{"compound": "monoclinic ordered Hf0.25Zr0.75S2", "space_group": "C2/m", "system": "applied [010]–[100] shear of +1.8%", "method": "r²SCAN+D3(BJ)", "mean nearest-neighbour distance [angstrom]": 2.549, "d_min(Hf–first shell) [angstrom]": 2.536, "first-shell Hf bond distance (max.) [angstrom]": 2.544}
{"compound": "monoclinic Ir2CoZn", "space_group": "C2/m", "system": "120° spiral magnetic order", "method": "DFT (PBEsol)", "mean nearest-neighbour distance [angstrom]": 2.569}
{"compound": "monoclinic Au3Cd2AsO6", "space_group": "C2/m", "system": "constrained to the Ag3Cd2AsO6 lattice", "method": "r2SCAN meta-GGA", "mean nearest-neighbour distance [angstrom]": 1.990, "average Au-site bond length (2 nearest neighbors) [angstrom]": 2.079}
{"compound": "rhombohedral Sc3Y2Ga2N7", "space_group": "R3m", "system": "constrained to the Sc3In2Ga2N7 lattice", "method": "HSE06 hybrid DFT", "mean nearest-neighbour distance [angstrom]": 2.210, "average Y-site bond length (6 nearest neighbors) [angstrom]": 2.322}
{"compound": "tetragonal Ga2Se2Te", "space_group": "I41md", "system": "+1% equibiaxial strain in (100), other strain components zero", "method": "HSE06 hybrid DFT", "mean nearest-neighbour distance [angstrom]": 2.463, "d_min(Ga–first shell) [angstrom]": 2.436, "first-shell Ga bond distance (max.) [angstrom]": 2.572}
{"compound": "SnSi4C3Ge2", "space_group": "Imm2", "system": "+1% biaxial strain in the (100) plane, other dimensions held", "method": "r²SCAN+rVV10", "mean nearest-neighbour distance [angstrom]": 2.032, "d_min(Si–first shell) [angstrom]": 1.807, "first-shell Si bond distance (max.) [angstrom]": 1.918}
{"compound": "monoclinic Bi2WO6", "space_group": "C2/m", "system": "-3% equibiaxial strain in (100), other strain components zero", "method": "r2SCAN meta-GGA", "mean nearest-neighbour distance [angstrom]": 2.030, "d_min(Bi–first shell) [angstrom]": 2.263, "first-shell Bi bond distance (max.) [angstrom]": 2.623}
{"compound": "orthorhombic Zr2WReS8", "space_group": "Pmm2", "system": "applied [100]–[001] shear of +3%", "method": "r²SCAN+rVV10", "mean nearest-neighbour distance [angstrom]": 2.431, "d_min(Re–first shell) [angstrom]": 2.401, "first-shell Re bond distance (max.) [angstrom]": 2.416}